We ran RPBE//r2SCAN+rVV10 on the etch step (*N)2SiF2 + HCl(g) → (*N)SiClF2 + *NH (HCl breaking the Si-N back bond; once the site has reacted with 1 HF) on amorphous Si3N4 surface terminated with 4.3 NH2 and 4.3 NH per nm² (reacting Si: initial d(Si-F) = 1.59, 1.60 Å, d(Si-N) = 1.71, 1.73 Å, 1.71 Å bond broken, 1.16 nm² supercell) (remark: not checked against measurements; one patch of a glass that a learned potential made; one site of one small amorphous model; the surface is metastable, as it has a lower form) and found that its reaction energy (from the separated reactants to the product, at the best site found) is -0.69 eV.

When the conversion of surface-bound HCOOH to surface-bound HCOO and one H adatom on Mo(321) with acac preadsorbed at an areal density of 1.8 nm⁻² (1.67 nm² cell, acac: acetylacetonate) is calculated with optB88-vdW//rev-vdW-DF2 (remark: not checked against measurements; the layer has a lower arrangement that the search missed), the reaction energy (each species adsorbed separately) is -1.46 eV.

We ran optB88-vdW//rev-vdW-DF2 on the reaction HCHO* → CH2* + O* on Si-terminated HfSi(210) (axes b < c < a) (remark: not checked against measurements) and found that its reaction energy (each species adsorbed separately) is -1.67 eV.

When CH3OH* → CH2OH* + H* on Ru(0001) precovered with 2.9 CH2CHCH2/nm² (slab cell with a surface area of 1.02 nm²) is calculated with RPBE//rev-vdW-DF2 (remark: not checked against measurements), the reaction energy (each species adsorbed separately) is 0.51 eV.

We ran optB88-vdW//rev-vdW-DF2 on the elementary step *NH → *H + *N on the Si/Ti-terminated (0001) surface of Ti5Si3 (remark: not checked against measurements; the program warned about an electronic state; an adsorbed atom has sunk below the surface) and found that its reaction energy (each species adsorbed separately) is -2.83 eV.

When the elementary step CH3CH2OH* → CH2CH2OH* + H* on the Ir(111) surface precovered by 2.5 Me-amd nm⁻² (1.61 nm² cell, Me-amd: N,N'-dimethylacetamidinate) is calculated with rev-vdW-DF2 (remark: not checked against measurements), the reaction energy (each species adsorbed separately) is 0.17 eV.

We ran RPBE//rev-vdW-DF2 on the reaction Zr(MeCp)2(CH3)* → Zr(MeCp)2* + CH3* on Si-terminated ZrSi2(021) (axes c < a < b) (remark: this method puts whole depositions too far uphill) and found that its reaction energy (each species adsorbed separately) is -1.24 eV.

When the etch step (*AsCl)(*Cl)GaCl2 → the surface without it + GaCl3(g) (GaCl3 leaving; once the site has reacted with 3 Cl2) on clean GaAs(110) (A_cell = 1.35 nm²) is calculated with HSE06-D3(BJ)//r2SCAN+rVV10 (remark: not checked against measurements), the reaction energy (to the separated products) is 1.28 eV.

We ran optB88-vdW//rev-vdW-DF2 on the conversion of surface-bound CH3OH to surface-bound CH2OH and one H adatom on Rh(111) with acac preadsorbed at an areal density of 1.9 nm⁻² (1.57 nm² cell, acac: acetylacetonate) (remark: not checked against measurements) and found that its reaction energy (each species adsorbed separately) is 0.33 eV.

We ran PBE0-D3(BJ) on r2SCAN+rVV10 geometries on the reaction Ge-Se + H2S → Ge-SH + H-Se of one molecule with one Ge-Se bond in amorphous GeSe2 (at one 2.39 Å bond picked as typical, with the attacked Ge bonded to 4 Se, and the leaving Se to 1 Se and 1 Ge at an angle of 102° to the bond) (remark: the same calculation in r2SCAN+rVV10 missed its lab check on reaction energies; a learned potential made the glass; includes a lasting rearrangement of the glass) and found that its reaction energy (from the free gas and the empty glass, negative if favourable) is 0.38 eV.

When the reaction CHOH* → CH* + OH* on Al-terminated NiAl(100) is calculated with rev-vdW-DF2 (remark: not checked against measurements), the reaction energy (each species adsorbed separately) is -2.07 eV.

When CH3CH2CH2CH3* → CH3CH2CH2CH2* + H* on θ-CuAl2(101) (Al/Cu-terminated) is calculated with RPBE//rev-vdW-DF2 (remark: not checked against measurements), the reaction energy (each species adsorbed separately) is 0.43 eV.

We ran optB88-vdW//rev-vdW-DF2 on CCHCHCHCHC* → 2 CHCHC* on Si-terminated Mo5Si3(110) (remark: not checked against measurements) and found that its reaction energy (each species adsorbed separately) is 0.66 eV.

We ran rev-vdW-DF2//r2SCAN+rVV10 on the reaction O-TaCl4* + H2O → O-TaCl3(OH)* + HCl (co-reactant's ligand exchange; following O-H* + TaCl5 → O-TaCl4* + HCl; the grafted Ta is bonded to two O of the surface) on hydroxylated monoclinic HfO2(-111), with 2.3 terminal OH and 2.3 bridging OH per nm² (1.31 nm² cell) (remark: not checked against measurements; the reference surface relaxed to a lower form; the surface rearranged as it relaxed) and found that its reaction energy (from the separated reactants to the separated products) is 0.13 eV and its reaction energy (from the separated reactants to the separated products, at the best site found) is -0.23 eV.

When the reaction Si-O + H2 → Si-H + H-O of one molecule with one Si-O bond in amorphous Hf2Si2O5N2 (at one 1.63 Å bond picked as typical, with the attacked Si bonded to 1 O and 3 N, and the leaving O to 2 Si at an angle of 132° to the bond) is calculated with r2SCAN on r2SCAN+rVV10 geometries (remark: the same calculation in r2SCAN+rVV10 missed its lab check on reaction energies; a learned potential made the glass; the search is unsure in glasses with a metal; the attacked bond doesn't fully break), the reaction energy (from the free gas and the empty glass, negative if favourable) is 1.88 eV.

We ran rev-vdW-DF2//r2SCAN+rVV10 on the etch step (*Ge)(*GeH)2Ge• + Cl2(g) → (*Ge)(*GeH)2GeCl + Cl(g) (the dangling bond taking Cl from Cl2) on (110) surface of germanium with every outermost atom terminated by a single hydrogen atom (A_cell = 1.36 nm²) (remark: not checked against measurements; other bonds change too; without the halogen atom's spin-orbit coupling) and found that its reaction energy (from the separated reactants to the separated products) is -0.94 eV and its reaction energy (from the separated reactants to the adsorbed products, before desorption) is -2.63 eV.

We ran RPBE//rev-vdW-DF2 on the reaction C2* → 2 C* on Al-terminated D023-ZrAl3(110) (remark: not checked against measurements) and found that its reaction energy (each species adsorbed separately) is 0.49 eV.

When the reaction Si3H8* → SiH3SiH2* + SiH3* on Si-terminated PtSi(011) (axes b < a < c) precovered with 6.3 Cl per nm² (1.58 nm² cell) is calculated with RPBE//rev-vdW-DF2 (remark: not checked against measurements; the surface itself rearranges), the reaction energy (each species adsorbed separately) is 1.19 eV.

When CpHf(N(CH3)2)(ads) → Hf(N(CH3)2)(ads) + Cp(ads) on the Hf/N-terminated (100) surface of HfN is calculated with rev-vdW-DF2 (remark: this method puts whole depositions too far uphill), the reaction energy (each species adsorbed separately) is 1.35 eV.

We ran r2SCAN+rVV10//rev-vdW-DF2 on the reaction Cu(iPr-amd)* → Cu(CH3CH(CH3)NC(CH2)NCH(CH3)CH3)* + H* on Al/Cu-terminated η2-CuAl(001) (axes b < c < a) (iPr-amd: N,N'-diisopropylacetamidinate) (remark: this method puts whole depositions too far uphill) and found that its reaction energy (each species adsorbed separately) is 0.27 eV.

We ran RPBE//rev-vdW-DF2 on SiH3CH3* → SiH2CH3* + H* on Co/Si-terminated CoSi(100) with 6.8 preadsorbed CH3 per nm² (slab cell with a surface area of 1.17 nm²) (remark: not checked against measurements; the layer rearranges into a higher form than its reference, and a lower one may exist) and found that its reaction energy (each species adsorbed separately) is -0.21 eV.

When CH3C(C)CH* dissociation into CH3CC* and CH* on the Al/Ru-terminated RuAl(110) surface is calculated with optB88-vdW//rev-vdW-DF2 (remark: not checked against measurements), the reaction energy (each species adsorbed separately) is -0.32 eV.

When the reaction Si2H6(g) → SiH3* + SiH3* (dissociative adsorption; SiH3 goes to the Ga atom and SiH3 to the P atom) at the two atoms of one dimer (bare Ga and bare P) on clean GaP(001)-2×4 with mixed dimers (2.36 nm² cell) is calculated with HSE06-D3(BJ)//r2SCAN+rVV10 (remark: not checked against measurements; the path's product lies well above the lowest), the reaction energy (from the separated reactants to the product) is -0.11 eV.

We ran optB88-vdW//rev-vdW-DF2 on the reaction H2* + Cl* → HCl* + H* on Ni-terminated δ-Ni2Si(100) (axes b < a < c) precovered with 5.7 Cl per nm² (slab cell with a surface area of 1.05 nm²) (remark: not checked against measurements; an adsorbed state may be short-lived) and found that its reaction energy (each species adsorbed separately) is 0.46 eV.